## Fe3PtPd2 intermetallic in #47, (110) surface, slab thickness = 4.3 Å
HSE06 results
remark: doubtful
spin polarisation near the Fermi level: -21.64 %

## Fe2Al3Si in Fd-3m, Au substituting for Fe, 1 in 8
mTASK results
remark: doubtful
spin polarisation near the Fermi level: 1.73 %
largest spin moment on one atom: 2.069 μB

## NiCu intermetallic in #12, (001) surface, slab thickness = 17.0 Å
vdW-DF-cx results
remark: doubtful
spin polarisation near the Fermi level: -41.55 %

## Mn3Fe4 intermetallic in #160, ruthenium-for-iron substitution (site 1 of 4), dopant: Ru, 25%
PBEsol results
remark: not the ground state; doubtful
spin polarisation near the Fermi level: 1.47 %
net spin moment of the cell: 1.283 μB
largest spin moment on one atom: 1.015 μB

## Ru2CoNi2Al5 in P4/mmm
PBEsol results
spin polarisation near the Fermi level: 6.03 %
shear modulus (Hill average): 105.7 GPa
Young's modulus (Hill average): 267.9 GPa
elastic constant C11: 285.1 GPa
elastic constant C12: 152.5 GPa
elastic constant C13: 129.0 GPa

## Hf5MnRh4 intermetallic in #123, (110) surface, slab thickness = 9.0 Å
HSEsol results
spin polarisation near the Fermi level: -2.24 %
largest spin moment on one atom: 3.889 μB

## Nd2Cu2Cd in Cmmm, (110) surface, 4.0 Å film
PBEsol results
spin polarisation near the Fermi level: 84.86 %
largest spin moment on one atom: 3.481 μB

## Np2Pd2In intermetallic in #127, (100) surface, slab thickness = 7.5 Å
MGGAC results
remark: not the ground state
spin polarisation near the Fermi level: 3.81 %
largest spin moment on one atom: 4.115 μB

## Co3Cu intermetallic in #166, (11-20) surface, slab thickness = 4.9 Å
r2SCAN+rVV10 results
remark: doubtful
spin polarisation near the Fermi level: -49.65 %

## ScFeAl2 in P4/mmm, (110) surface, 4.1 Å film
r2SCAN+rVV10 results
remark: doubtful
spin polarisation near the Fermi level: -24.42 %

## ordered VPtS0.5Se3.5 in #6, tellurium-for-selenium substitution (site 2 of 7), 1-in-14 replacement
r²SCAN results
spin polarisation near the Fermi level: 50.86 %
net spin moment of the cell: 3.991 μB
largest spin moment on one atom: 1.295 μB

## bismuth nickel fluoride BiNiF6 in #148
r²SCAN results
remark: doubtful
spin polarisation near the Fermi level: -26.33 %

## titanium rhodium nickel antimonide Ti2RhNiSb2 in #160, phosphorus-for-antimony substitution (next to 3 Ni, 1 Rh and 6 Ti), 1-in-8 replacement
TASK results
spin polarisation near the Fermi level: 60.73 %
net spin moment of the cell: 3.976 μB
largest spin moment on one atom: 1.421 μB

## vanadium molybdenum sulfide VMo2S4 in #2, tantalum-for-vanadium substitution, 1-in-4 replacement
PBEsol results
spin polarisation near the Fermi level: -2.68 %
net spin moment of the cell: 0.729 μB
largest spin moment on one atom: 1.476 μB

## rhodium copper germanide Rh2CuGe in #225, iron-for-rhodium substitution, 1-in-16 replacement
HISS results
spin polarisation near the Fermi level: -9.23 %
net spin moment of the cell: 2.555 μB
largest spin moment on one atom: 3.228 μB

## hexagonal gadolinium trihydride in #165, neutral hydrogen monovacancy (12-fold site), 24-atom supercell
PBEsol results
remark: doubtful
spin polarisation near the Fermi level: -45.46 %

## Co2Pt2Ni3 intermetallic in #166, (11-20) surface, slab thickness = 3.9 Å
PBEsol results
remark: doubtful
spin polarisation near the Fermi level: -70.58 %

## CrMn2Ni intermetallic in #123, tungsten-for-chromium substitution, 1-in-8 replacement
PBEsol results
remark: doubtful: the average over energy may be far from the value at the Fermi level itself, and can even change the other way
spin polarisation near the Fermi level: -26.42 %

## Heusler MnCo2Si in Fm-3m, Re substituting for Co, 1 in 16
r²SCAN results
remark: doubtful: the average over energy may be far from the value at the Fermi level itself, and can even change the other way
spin polarisation near the Fermi level: 85.35 %

## CuNi2TeO6 in R3, Al substituting for Cu, 1 in 4
r²SCAN results
remark: doubtful
spin polarisation near the Fermi level: -96.53 %
net spin moment of the cell: 2 μB
largest spin moment on one atom: 1.646 μB

## VPd3Au12 intermetallic in #123, neutral interstitial vanadium, 32-atom supercell
r²SCAN results
spin polarisation near the Fermi level: 8.33 %
net spin moment of the cell: 3.071 μB
largest spin moment on one atom: 2.693 μB

## VMoO5 in P4/n, Lu substituting for Mo, 1 in 4
HSE06 results
spin polarisation near the Fermi level: 84.21 %
net spin moment of the cell: 1 μB
largest spin moment on one atom: 0.159 μB

## InCoF6 in R-3, neutral Co-on-In antisite, 32-atom cell
r²SCAN results
remark: doubtful: the cell's symmetry or starting geometry may have kept it from a lower structure
spin polarisation near the Fermi level: -97.08 %

## Zr2FeAl3 intermetallic in #166, neutral zirconium-on-iron antisite defect, 24-atom supercell
HSEsol results
remark: doubtful
spin polarisation near the Fermi level: -17.36 %
net spin moment of the cell: 11.65 μB